{"compound": "HfPt6In", "space_group": "Fm-3m", "system": "(111) surface", "method": "r²SCAN", "E_surf [J m-2]": 1.80}
{"compound": "zincblende chromium monotelluride", "system": "(331) surface plane", "method": "r²SCAN", "E_surf [J m-2]": 0.24}
{"compound": "monoclinic Cs5Ge2TeS6", "space_group": "P2_1/c, #14", "system": "(110) surface plane", "method": "r²SCAN", "E_surf [J m-2]": 0.18}
{"compound": "triclinic K2HgTe2O6", "space_group": "P-1, #2", "system": "(100) surface plane", "method": "r²SCAN", "E_surf [J m-2]": 0.15}
{"compound": "cubic cadmium pyrotantalate", "space_group": "Fd-3m, #227", "system": "(111) surface plane", "method": "r²SCAN", "remark": "may be polar", "E_surf [J m-2]": 2.01}
{"compound": "orthorhombic MoMn2C2 (molybdenum manganese carbide)", "space_group": "Cmcm, #63", "system": "(001) surface plane", "method": "r²SCAN", "E_surf [J m-2]": 1.92}
{"compound": "Tb3SnB", "space_group": "Pm-3m", "system": "(310) surface", "method": "r²SCAN", "E_surf [J m-2]": 1.30}
{"compound": "orthorhombic Na2K3SiP3", "space_group": "Cmce, #64", "system": "(100) surface plane", "method": "r²SCAN", "E_surf [J m-2]": 0.34}
{"compound": "hexagonal Li2NiMo3N6 (lithium nickel molybdenum nitride)", "space_group": "P6_322, #182", "system": "(0001) surface plane", "method": "r²SCAN", "E_surf [J m-2]": 1.65}
{"compound": "AlFe2B2 MAB phase", "system": "(061) surface plane", "method": "GGA-PBEsol", "E_surf [J m-2]": 2.32}
{"compound": "NaBaAs", "space_group": "P63/mmc", "system": "(10-10) surface", "method": "r²SCAN", "E_surf [J m-2]": 0.49}
{"compound": "PbHg2F6", "space_group": "Cmce", "system": "(101) surface", "method": "r²SCAN", "remark": "perhaps lowered by a distortion", "E_surf [J m-2]": 0.28}
{"compound": "orthorhombic Mn2Cu intermetallic", "space_group": "Fmmm, #69", "system": "(010) surface plane", "method": "r²SCAN", "E_surf [J m-2]": 1.54}
{"compound": "orthorhombic La2NiSi (lanthanum nickel silicide)", "space_group": "Amm2, #38", "system": "(001) surface plane, no spin", "method": "r²SCAN", "E_surf [J m-2]": 0.73}
{"compound": "TaCo6Zn", "space_group": "Fm-3m", "system": "(111) surface", "method": "r²SCAN", "E_surf [J m-2]": 2.11}
{"compound": "CrGa", "space_group": "Pnma", "system": "(102) surface", "method": "r²SCAN", "E_surf [J m-2]": 1.07}
{"compound": "Ni8Sn", "space_group": "I4/mmm", "system": "(211) surface", "method": "GGA-PBEsol", "E_surf [J m-2]": 2.20}
{"compound": "tetragonal dicalcium hexaborate", "space_group": "P4bm, #100", "system": "(110) surface plane", "method": "r²SCAN", "E_surf [J m-2]": 0.78}
{"compound": "tetragonal LuCr2Zn4 intermetallic", "space_group": "I4/mmm, #139", "system": "(110) surface plane", "method": "r²SCAN", "E_surf [J m-2]": 1.53}
{"compound": "orthorhombic Ni9Ge (nickel germanide)", "space_group": "Cmmm, #65", "system": "(151) surface plane", "method": "r²SCAN", "E_surf [J m-2]": 1.92}
{"compound": "Al2O3", "space_group": "Cc", "system": "(201) surface", "method": "r²SCAN", "E_surf [J m-2]": 1.21, "measured": "Al2O3 (phase not stated): mean surface energy 0.905 J/m² (polycrystal)"}
{"compound": "monoclinic GaTi2TaO8 (gallium titanium tantalum oxide)", "space_group": "Pc, #7", "system": "(010) surface plane", "method": "r²SCAN", "E_surf [J m-2]": 1.04}
{"compound": "hexagonal La2Re3O9 (lanthanum rhenium oxide)", "space_group": "P6_3/m, #176", "system": "(10-12) surface plane", "method": "r²SCAN", "remark": "may be polar", "E_surf [J m-2]": 1.32}
{"compound": "monoclinic Mg4Si2O8NH3", "space_group": "Cm, #8", "system": "(110) surface plane", "method": "r2SCAN+rVV10", "E_surf [J m-2]": 0.72}
{"compound": "monoclinic Co2MnO6H", "space_group": "Cm, #8", "system": "(001) surface plane", "method": "r2SCAN+rVV10", "E_surf [J m-2]": 1.53}
{"compound": "orthorhombic Cs2LaF5 (cesium lanthanum fluoride)", "space_group": "Cmcm, #63", "system": "(110) surface plane", "method": "r²SCAN", "E_surf [J m-2]": 0.23}
{"compound": "monoclinic LiGeTe2", "space_group": "P2/m, #10", "system": "(001) surface plane", "method": "r2SCAN+rVV10", "E_surf [J m-2]": 0.27}
{"compound": "tetragonal chromium dihydride", "space_group": "I4/mmm, #139", "system": "(101) surface plane", "method": "r²SCAN", "E_surf [J m-2]": 0.67}
{"compound": "orthorhombic BaPd5Bi3 intermetallic", "space_group": "Cmcm, #63", "system": "(130) surface plane", "method": "r²SCAN", "E_surf [J m-2]": 0.71}
{"compound": "Ru2OBr2Cl4", "space_group": "C2/m", "system": "(101) surface", "method": "r2SCAN+rVV10", "E_surf [J m-2]": 0.19}
{"compound": "rhombohedral Li6LaAs3 (lithium lanthanum arsenide)", "space_group": "R3m, #160", "system": "(01-15) surface plane", "method": "r²SCAN", "E_surf [J m-2]": 0.70}
{"compound": "orthorhombic HgAgSiF7", "space_group": "I2_12_12_1, #24", "system": "(114) surface plane", "method": "r²SCAN", "remark": "perhaps lowered by a distortion", "E_surf [J m-2]": 0.25}